* L12 titanium trialuminide, copper-for-titanium substitution, 1 in every 8 substituted: HSE06 hybrid DFT average DOS within approximately ±0.4 eV of the Fermi level 0.378 states/eV per atom
* Cu3Pd3Sn2 [Pmm2], neutral copper-on-palladium antisite (site 2 of 2), 32-atom host supercell, chemical potentials taken from the elemental phases: r²SCAN+SOC (remark: doubtful: it includes the strain energy of another functional's geometry) defect formation energy 0.67 eV
* RuCuZn2, (110) film, about 8 Å thick: DFT (PBEsol) lattice parameter along the a axis 4.160 Å, unit-cell parameter b 5.883 Å, average nearest-neighbor distance ⟨d_NN⟩ 2.526 Å, vertical distance between the top and bottom atoms 6.634 Å
* Ba2IrNbO6 [Fm-3m], bismuth-for-barium substitution, 1 in every 8 substituted: HSE06 hybrid DFT (remark: doubtful) M_tot per cell 1 Bohr magnetons
* AuGa [Pnma], (110) surface, 9.3 Å film: r²SCAN+SOC (remark: doubtful: it includes the strain energy of another functional's geometry) E_surf 0.87 J m⁻²
* Ga3In2PSb4 (11-20) surface [R3m], slab thickness = 6.5 Å: rev-vdW-DF2 ionization potential 4.82 eV
* Bi2Sb2S3Te3 [P2/m], sheet, 3 layers: HSE06+D3 theoretical band gap 0.47 eV
* Cd4LaLi [Pmma]: DFT (PBEsol) E_form -0.25 eV/atom
* Mo3GeSi5 [Imm2], (010) surface, 4.8 Å film: HSE06 hybrid DFT theoretical band gap 0.00 eV
* Co5MoTi6 [Immm]: r2SCAN meta-GGA theoretical band gap 0.00 eV
* CoGe4Ir (101) surface [P4/mmm], slab thickness = 13.3 Å: MACE-MPA-0 (machine-learned potential) E_surf 0.90 J m⁻²
* Ga2LaSc2 [I4/mmm], neutral vacancy on the lanthanum sublattice, 25-atom host supercell, chemical potentials taken from the elemental phases: DFT (PBEsol) defect formation energy 4.40 eV
* La2Pd6B [R-3m], (0001) surface, 20.5 Å film: r²SCAN+SOC theoretical band gap 0.00 eV
* Ag6CaLa2 [P6/mmm]: DFT (PBEsol) elastic constant C33 47.94 GPa, elastic constant C44 20.52 GPa, Poisson's ratio from the Hill-averaged bulk and shear moduli 0.363, longitudinal sound speed in the polycrystalline material 3.236 km s⁻¹, speed of sound (shear waves, polycrystal) 1.502 km s⁻¹, Θ_D (elastic) 176.7 K
* Co4Ge4Hf3 [C2/m]: HSE06 hybrid DFT average DOS within approximately ±0.4 eV of the Fermi level 0.362 states/eV per atom
* AlIr2SrTa [I-4m2], neutral aluminum-on-iridium antisite, 25-site supercell: r2SCAN meta-GGA mean outward relaxation of the nearest neighbours around the defect 0.067 Å, greatest distance moved by any host atom 0.089 Å
* Hg2Zn5S6Se [P1], neutral Hg vacancy (next to 2 S and 2 Se), 28-atom cell: HSE06 hybrid DFT theoretical maximum gap around the Fermi energy 2.028 eV, theoretical energy gap between occupied and unoccupied states 2.028 eV
* scandium aluminate perovskite [Pnma], barium-for-scandium substitution, 1 in every 8 substituted: SevenNet-l3i5+D3(BJ) (machine-learned potential) ΔE_sub 5.49 eV
* Cu5Rh (110) surface [P4/mmm], slab thickness = 3.7 Å: r2SCAN meta-GGA work function 4.80 eV
* AuFeZn [P4/nmm], aluminum-for-iron substitution, 1 in every 8 substituted: HISS average DOS within approximately ±0.4 eV of the Fermi level 0.270 states/eV per atom, degree of spin polarisation around E_F -14.00 %, M_tot per cell 20.03 Bohr magnetons, largest on-site spin moment 3.221 Bohr magnetons
* Au2FeNi [P4mm], silver-for-nickel substitution, 1 in every 8 substituted: SevenNet-0 (machine-learned potential) ΔE_sub 0.69 eV
* molybdenum diphosphide [Cmc2_1], indium-for-molybdenum substitution, x_In = 25%: r²SCAN+D3(BJ) average DOS within approximately ±0.4 eV of the Fermi level 0.275 states/eV per atom
* Ag2BaSSe3V [P1]: HSE06 hybrid DFT magnetic moment per atom 0.13 μB per atom
* PdRhSe3 [R-3], neutral vacancy on the rhodium sublattice, 30-site supercell: r2SCAN meta-GGA average DOS within approximately ±0.4 eV of the Fermi level 0.490 states/eV per atom